[PBE+D3(BJ)] S2 W1 (P6₃/mmc), nanosheet, 3 layers: CBM effective mass = 0.56 m₀